- MgZn3Si2S8 [R-3m]: r²SCAN density 3.502 g/cm³, mean distance to the nearest neighbour 2.260 Å, lattice constant a 7.116 Å, lattice constant c 17.29 Å, mean distance from Mg to its 6 nearest neighbours 2.533 Å, mean distance from Zn to its 6 nearest neighbours 2.507 Å
- TiMoGeC3 [P3m1], -1.6% biaxial strain in the (0001) plane: PBEsol volume 12.3 Å³ per atom